First-principles data

Calculations on As_{Si} in CaAl2Si2 (P-3m1) (1 out of 12) with DFT (PBEsol) yield an electronic density of states near the Fermi level (within about 0.4 eV) of 0.143 states/eV per atom.
With optB88-vdW, we obtain for the ZrNbC2 (11-20) surface (R-3m) (9.6 Å slab) (remark: doubtful: it includes the strain energy of another functional's geometry) a surface energy σ of 3.36 J/m^2.
With DFT (PBEsol), we obtain for V_{N}^0 in β-Zr2N2S (pure-element reservoirs, 30-atom supercell) a formation energy E_f of 3.01 eV.
With DFT (PBEsol), we obtain for BaMoAsPO8 (Cm) a ρ of 4.434 g/cm3, a mean distance to the closest neighbouring atom of 1.745 Å, a lattice parameter a of 8.341 Å, a lattice constant b of 5.424 Å, a lattice parameter c of 7.753 Å and a conventional unit cell angle β of 93.93 °.